DFT results

We ran r2SCAN+rVV10 on one Ne atom in amorphous SiO2 of low density (at one cell's bottleneck, centred 3.08 Å from the nearest atom of the undisturbed glass, closest contact Ne to O 3.08 Å) (remark: not checked against measurements; the glass is a bond-switching model; the barrier is only a lower bound for its path; a lower path may be missing; the top is approximate, as no saddle converged) and found that its permeation activation energy EP (maximum along the most favorable pathway through the glass, measured from the free gas) is -0.08 eV, its migration barrier from the lowest-energy site to the highest saddle point on the most favorable path through the glass is 0.06 eV and its permeation-barrier zero-point correction ΔE_ZPE is 0.01 eV.